DFT results

- Ge4SnSe3Te2 (No. 160): GGA-PBEsol lowest optical phonon at the zone centre (negative if imaginary) 41.34 cm⁻¹
- TaNi2Al3 (No. 123): PET-OMat-S (machine-learned potential) lowest optical phonon at the zone centre (negative if imaginary) 104.2 cm⁻¹
- NiAgIn4 (P4/mmm): PET-OMat-S (machine-learned potential) lowest optical phonon at the zone centre (negative if imaginary) 69.18 cm⁻¹
- BaMgAg2Au (Imm2): PET-MAD-S 1.6 (machine-learned potential) lowest optical phonon at the zone centre (negative if imaginary) 63.55 cm⁻¹
- orthorhombic NiGe (Pnma), +1% uniaxial strain along [001]: GGA-PBEsol lowest optical phonon at the zone centre (negative if imaginary) 105.2 cm⁻¹
- CaPtN (No. 131), +4.5% biaxial strain in (110), no Poisson relaxation: r²SCAN lowest optical phonon at the zone centre (negative if imaginary) 46.61 cm⁻¹
- Y2AgF8 (No. 12), same cell size and shape as La2AgF8: PET-MAD-S 1.6 (machine-learned potential) lowest optical phonon at the zone centre (negative if imaginary) 59.81 cm⁻¹
- Zr2CoIr3In2 (No. 21): HSE lowest optical phonon at the zone centre (negative if imaginary) 62.70 cm⁻¹
- MgAuPtAl (No. 216): PET-OMat-S (machine-learned potential) lowest optical phonon at the zone centre (negative if imaginary) 68.64 cm⁻¹
- Ge2Si (No. 225): HSE (remark: doubtful: it relaxed to a cell whose proportions differ from the given one's by over 8%) lowest optical phonon at the zone centre (negative if imaginary) 126.8 cm⁻¹
- Ag2HgSnS2Te2 (No. 42): PET-OMAD-S (machine-learned potential) lowest optical phonon at the zone centre (negative if imaginary) 20.54 cm⁻¹
- LaCuGa2 (No. 166): HSE lowest optical phonon at the zone centre (negative if imaginary) 90.75 cm⁻¹